Simulation summary

HSE06 run on MgO (Fm-3m), F on O's site next to a vacancy of O, in the lowest form on its migration path (remark: the pair may not be bound; not checked against measurements) finished: relaxation volume in charge state +3 with the Fermi level at the valence band maximum = 10.2 Å^3, Ω_rel for q = +3 with E_F at the conduction-band minimum = 41.2 Å^3
PBEsol on HSE06 geometries run on alpha-GaN, point defect Ru(i), charge +1, spin 1/2, about Cs symmetry, nucleus: N with 4 Ga at 1.90 to 2.07 Å and 1 Ru at 2.33 Å, 2.33 Å from the atom with the most spin (remark: this charge is never the stable one) finished: isotropic ¹⁴N hfcc = 50.4 MHz, ¹⁴N dipolar HFCC A_dip (A∥ = A_iso + 2A_dip) = 3.64 MHz, ¹⁴N quadrupole coupling constant e²qQ/h = 0.82 MHz, Voronoi atomic spin population ρ = 0.089 electrons